We ran r2SCAN ΔSCF on r2SCAN+rVV10 geometries on a Si atom (in SiH2; bonded to 2 H, and to 2 O of the surface) of reacted SiH2Cl2 (split into SiH2 (on O) and 2 × Cl (on La)) on hydroxylated hexagonal La2O3(0001) surface at a coverage of 10.0 OH nm⁻² (at a coverage of 0.83/nm²) (remark: not checked against measurements; one of several forms of this termination; the surface is metastable, as it has a lower form; other products may be lower) and found that its Si 2p3/2 core-level shift in the initial-state approximation, referenced to Si with 2 H and 2 Cl bonded neighbours in gaseous SiH2Cl2 is -1.68 eV. When a Si atom (in a molecule with no bond to the surface; bonded to C and 3 Cl) of intact adsorbed Si(nPr)Cl3 on clean Cu(111) surface (at a coverage of 1.14/nm²) is calculated with r2SCAN ΔSCF on r2SCAN+rVV10 geometries (remark: not checked against measurements; at best metastable, as a reacted form is lower), the initial-state part of the Si 2p3/2 shift (relative to Si bonded to C and 3 Cl in gaseous Si(nPr)Cl3, after adding the adsorbate-free surface's work function) is 0.72 eV.